{"compound": "Ti3Pt4Bi4", "space_group": "I-42m", "system": "-1% biaxial strain in the (100) plane", "method": "PET-OMAD-S (machine-learned potential)", "mean atomic volume [A^3/atom]": 22}
{"compound": "Mg5Hg3S7Se", "space_group": "No. 156", "method": "HSE06", "calculated band-gap energy [eV]": 1.6}
{"compound": "TiSe", "space_group": "No. 62", "system": "-2.4% isotropic strain within the (001) plane", "method": "SevenNet-0 (machine-learned potential)", "ΔE vs. the undeformed cell [meV atom⁻¹]": 8.125, "average in-plane normal stress (+ tensile, − compressive) [GPa]": -3.021}
{"compound": "H6NiO3F3", "space_group": "No. 160", "method": "r2SCAN", "remark": "doubtful: it includes the strain energy of another functional's geometry", "ΔHf [eV atom⁻¹]": -1.4}
{"compound": "MoCrNb4B4", "space_group": "No. 83", "method": "PBEsol", "mean atomic volume [A^3/atom]": 12}
{"compound": "A-Gd2O3", "lab value": "Gd2O3 (Ia-3): formation enthalpy -3.77 eV/atom", "method": "SevenNet-l3i5 (machine-learned potential)", "ΔHf [eV atom⁻¹]": -3.4}
{"compound": "Cs2LiNF6", "space_group": "Fm-3m", "system": "at 3 GPa", "method": "r2SCAN", "remark": "doubtful", "hole effective mass mh* harmonically averaged over directions [m₀]": 4.157}
{"compound": "C8H2Cl4O4", "space_group": "C2/m", "system": "at 6 GPa", "method": "PET-OMat-S+D3(BJ) (machine-learned potential)", "mean atomic volume [A^3/atom]": 11}
{"compound": "LuYN2", "space_group": "No. 164", "system": "at 12 GPa", "method": "PBEsol", "remark": "doubtful", "k at 589 nm": 1.160}
{"compound": "Co2Se3", "space_group": "No. 11", "system": "[001] axis strained by +1%, remaining dimensions unchanged", "method": "PET-OMat-S (machine-learned potential)", "ΔE vs. the undeformed cell [meV atom⁻¹]": 0.451, "uniaxial stress σ (positive in tension) [GPa]": 0.812}
{"compound": "Hf2NiCu3AlGa", "space_group": "P3m1", "system": "at 7.5 GPa", "method": "HSE06", "DOS near EF (about ±0.4 eV) [states/eV per atom]": 0.284}
{"compound": "Ag8Al2P", "space_group": "C2/m", "method": "r2SCAN", "theoretical density [g/cm^3]": 8.092, "mean nearest-neighbor separation [Å]": 2.620, "a-axis lattice constant [Å]": 17.27, "cell length b [Å]": 4.341, "unit-cell edge length c [Å]": 5.357, "conventional-cell β [degrees]": 104.3}
{"compound": "PtRaCl6", "space_group": "No. 166", "system": "+0.75% isotropic strain within the (0001) plane", "method": "PBEsol", "calculated band-gap energy [eV]": 1.5}
{"compound": "SnFeBiSrO6", "space_group": "No. 146", "system": "at the lattice parameters of SrBiFeTiO6", "method": "PBEsol", "net magnetization [μB per atom]": 0.5}
{"compound": "MnNiY", "space_group": "No. 51", "method": "WC", "remark": "doubtful: it includes the strain energy of another functional's geometry", "ΔHf [eV atom⁻¹]": 0.0}
{"compound": "CdHg7Te8", "space_group": "C2/m", "system": "at 1 GPa", "method": "PBEsol", "a-axis lattice constant [Å]": 27.69, "cell length b [Å]": 4.224, "unit-cell edge length c [Å]": 7.336, "theoretical density [g/cm^3]": 9.859, "mean nearest-neighbor separation [Å]": 2.981, "shortest center-to-vertex distance in the Hg coordination polyhedron [Å]": 2.983}
{"compound": "CaLaAg", "space_group": "I4mm", "system": "on the lattice of CaLaZn", "method": "PBEsol", "Debye temperature derived from elastic moduli [K]": 194.5}
{"compound": "ZnCoZr2", "space_group": "No. 123", "method": "PBEsol", "remark": "not the ground state; doubtful", "ΔHf [eV atom⁻¹]": -0.3}
{"compound": "B3Al4As6Sb", "space_group": "No. 44", "method": "PET-MAD-S 1.6 (machine-learned potential)", "bulk modulus B0 [GPa]": 84}
{"compound": "AlNiTlF6", "space_group": "No. 149", "method": "WC", "net magnetization [μB per atom]": 0.2}
{"compound": "Mg3STe2", "space_group": "P3m1", "method": "PBEsol", "remark": "without LO-TO splitting", "highest phonon wavenumber at q = 0 (without LO–TO splitting) [1/cm]": 379}
{"compound": "Al8Ga4AuPtY2", "space_group": "No. 139", "method": "SevenNet-l3i5 (machine-learned potential)", "isotropic shear modulus μ (Hill approximation) [GPa]": 19.51, "polycrystalline Young's modulus (Hill) [GPa]": 54.71, "C11 [GPa]": 111.9, "C12 [GPa]": 76.06, "C13 [GPa]": 83.85, "C33 [GPa]": 131.3}
{"compound": "GaNi5As", "space_group": "No. 123", "method": "LDA", "DOS near EF (about ±0.2 eV) [states/eV per atom]": 0.211}
{"compound": "In4SnS4", "space_group": "Pa-3", "method": "LDA", "hole effective mass mh* harmonically averaged over directions [m₀]": 0.451}